DFT results

compound  symmetry  system  functional  result
tetragonal Ru$_{2}$Al$_{3}$  I4/mmm  (001) surface plane, 7.1 Å thick layer  PBEsol  average nearest-neighbour interatomic distance 2.510 Å; distance between the top and bottom atomic planes of the slab 5.424 Å; shortest nearest-neighbor distance 2.473 Å
monoclinic TaWC$_{2}$  C2/m  (010) surface plane, 6.2 Å thick layer  PBEsol  average nearest-neighbour interatomic distance 2.084 Å; distance between the top and bottom atomic planes of the slab 4.764 Å; shortest nearest-neighbor distance 2.024 Å
wurtzite InP  P63mc  (11-20) surface, 14.7 Å film  PBE  average nearest-neighbour interatomic distance 2.556 Å; distance between the top and bottom atomic planes of the slab 13.02 Å; shortest nearest-neighbor distance 2.514 Å
PtAuSn$_{8}$  -  film, in (010) orientation,, around 12 Å in thickness, indices relative to the ordered structure's axes, outermost Sn exchanged for Ge  PBE  average nearest-neighbour interatomic distance 2.760 Å; separation of the outermost nuclei along the surface normal 8.373 Å; first-neighbor distance from a substitutional site to the film's host atoms 2.618 Å
rock-salt zirconium(III) nitride  -  (110) surface plane, 9.6 Å thick layer  LDA  average nearest-neighbour interatomic distance 2.190 Å; distance between the top and bottom atomic planes of the slab 7.842 Å; shortest nearest-neighbor distance 2.148 Å
trigonal Ga$_{2}$AlAs$_{3}$  P3m1  (11-20) surface plane, 10.2 Å thick layer  PBE  average nearest-neighbour interatomic distance 2.474 Å; distance between the top and bottom atomic planes of the slab 8.634 Å; shortest nearest-neighbor distance 2.445 Å
NaCl-type lutetium monobismuthide  -  (001) surface plane, 18.4 Å thick layer  r2SCAN  average nearest-neighbour interatomic distance 3.070 Å; distance between the top and bottom atomic planes of the slab 15.86 Å; shortest nearest-neighbor distance 3.000 Å
θ-aluminum(III) oxide  -  (001) surface plane, 5.5 Å thick layer  PBEsol  average nearest-neighbour interatomic distance 1.751 Å; distance between the top and bottom atomic planes of the slab 4.276 Å; shortest nearest-neighbor distance 1.716 Å
paraguanajuatite (dibismuth triselenide)  -  nanosheet, layer count 1  PBE+D3(BJ)  average nearest-neighbour interatomic distance 2.901 Å; separation of the outermost nuclei along the surface normal 7.040 Å; unit cell dimension a 4.124 Å
wurtzite boron nitride  -  (11-20) surface plane, 11.5 Å thick layer  PBE  average nearest-neighbour interatomic distance 1.522 Å; distance between the top and bottom atomic planes of the slab 10.13 Å; shortest nearest-neighbor distance 1.417 Å
hafnium(IV) oxide (HfO$_{2}$)  -  film, in (100) orientation,, around 12 angstroms thick, outermost oxygen swapped out for selenium  PBEsol  average nearest-neighbour interatomic distance 2.108 Å; separation of the outermost nuclei along the surface normal 12.80 Å; first-neighbor distance from a substitutional site to the film's host atoms 2.532 Å
monoclinic ordered PbSe$_{0.6}$Te$_{0.4}$  C2/m  (100) surface plane, 12.9 Å thick layer  PBE  average nearest-neighbour interatomic distance 2.992 Å; distance between the top and bottom atomic planes of the slab 11.97 Å; shortest nearest-neighbor distance 2.854 Å
trigonal GaBAs$_{2}$  P3m1  (11-20) surface plane, 7.4 Å thick layer  PBE  average nearest-neighbour interatomic distance 2.196 Å; distance between the top and bottom atomic planes of the slab 6.852 Å; shortest nearest-neighbor distance 1.994 Å
trigonal ordered InP$_{0.5}$Sb$_{0.5}$  P3m1  (11-20) surface plane, 17.8 Å thick layer  PBE  average nearest-neighbour interatomic distance 2.644 Å; distance between the top and bottom atomic planes of the slab 16.66 Å; shortest nearest-neighbor distance 2.527 Å
monoclinic Al$_{2}$AsN  Cm  (010) surface plane, 3.6 Å thick layer  r2SCAN  average nearest-neighbour interatomic distance 1.945 Å; distance between the top and bottom atomic planes of the slab 3.588 Å; shortest nearest-neighbor distance 1.800 Å
orthorhombic In$_{2}$NAs  Pmn2$_{1}$  (100) surface plane, 7.8 Å thick layer  r2SCAN  average nearest-neighbour interatomic distance 2.230 Å; distance between the top and bottom atomic planes of the slab 7.163 Å; shortest nearest-neighbor distance 2.067 Å
bridgmanite (MgSiO3)  Pnma  (001) surface, 9.5 Å film  LDA  average nearest-neighbour interatomic distance 1.802 Å; distance between the top and bottom atomic planes of the slab 8.818 Å; shortest nearest-neighbor distance 1.655 Å
orthorhombic TiGeSi  Fdd2  (100) surface plane, 4.9 Å thick layer  PBEsol  average nearest-neighbour interatomic distance 2.353 Å; distance between the top and bottom atomic planes of the slab 3.252 Å; shortest nearest-neighbor distance 2.286 Å
Heusler FeCo2Ge  Fm-3m  (110) surface, 4.0 Å film  PBEsol  average nearest-neighbour interatomic distance 2.367 Å; distance between the top and bottom atomic planes of the slab 2.265 Å; shortest nearest-neighbor distance 2.342 Å
rhombohedral NbBSi$_{2}$  R3m  (11-20) surface plane, 6.2 Å thick layer  PBEsol  average nearest-neighbour interatomic distance 2.111 Å; distance between the top and bottom atomic planes of the slab 5.366 Å; shortest nearest-neighbor distance 1.972 Å
alpha-quartz GeO2  P3221  (0001) surface, 7.6 Å film  r2SCAN  average nearest-neighbour interatomic distance 1.753 Å; distance between the top and bottom atomic planes of the slab 5.542 Å; shortest nearest-neighbor distance 1.724 Å
orthorhombic Cd$_{2}$ZnS$_{2}$Se  Imm2  (010) surface plane, 6.2 Å thick layer  PBE  average nearest-neighbour interatomic distance 2.463 Å; distance between the top and bottom atomic planes of the slab 4.454 Å; shortest nearest-neighbor distance 2.335 Å
orthorhombic ditantalum pentoxide (Ta$_{2}$O$_{5}$)  Cmmm  (010) surface plane, 6.6 Å thick layer  PBE  average nearest-neighbour interatomic distance 1.939 Å; distance between the top and bottom atomic planes of the slab 4.552 Å; shortest nearest-neighbor distance 1.893 Å
hexagonal dihafnium sulfide (Hf$_{2}$S)  P6$_{3}$/mmc  (10-10) surface plane, 5.9 Å thick layer  PBE  average nearest-neighbour interatomic distance 2.542 Å; distance between the top and bottom atomic planes of the slab 4.490 Å; shortest nearest-neighbor distance 2.511 Å
rock-salt RbF  Fm-3m  (001) surface, 11.5 Å film  PBE  average nearest-neighbour interatomic distance 2.820 Å; distance between the top and bottom atomic planes of the slab 8.590 Å; shortest nearest-neighbor distance 2.810 Å
W2MoSi6  C222  (001) surface, 13.2 Å film  PBEsol  average nearest-neighbour interatomic distance 2.501 Å; distance between the top and bottom atomic planes of the slab 11.09 Å; shortest nearest-neighbor distance 2.431 Å
tetragonal rutile vanadium(IV) oxide  -  (100) surface plane, 6.8 Å thick layer  LDA  average nearest-neighbour interatomic distance 1.787 Å; distance between the top and bottom atomic planes of the slab 6.444 Å
BiNbTe₄  Pmn2₁  (100) surface, 3.8 Å thick film  PBEsol  average nearest-neighbour interatomic distance 2.669 Å; distance between the top and bottom atomic planes of the slab 2.935 Å; shortest nearest-neighbor distance 2.605 Å
LiSbTe2  P-421m  (100) surface, 14.6 Å film  PBEsol  average nearest-neighbour interatomic distance 2.881 Å; distance between the top and bottom atomic planes of the slab 13.32 Å; shortest nearest-neighbor distance 2.826 Å
wurtzite indium mononitride  -  (10-10) surface plane, 6.1 Å thick layer  PBEsol  average nearest-neighbour interatomic distance 2.069 Å; distance between the top and bottom atomic planes of the slab 4.147 Å; shortest nearest-neighbor distance 2.046 Å
trigonal tin(IV) oxide (SnO$_{2}$)  P3$_{2}$21  (0001) surface plane, 10.4 Å thick layer  r2SCAN  average nearest-neighbour interatomic distance 1.936 Å; distance between the top and bottom atomic planes of the slab 8.133 Å; shortest nearest-neighbor distance 1.913 Å
rhombohedral MgIn$_{2}$N$_{2}$  R-3m  (11-20) surface plane, 10.0 Å thick layer  PBE  average nearest-neighbour interatomic distance 2.172 Å; distance between the top and bottom atomic planes of the slab 8.698 Å; shortest nearest-neighbor distance 2.099 Å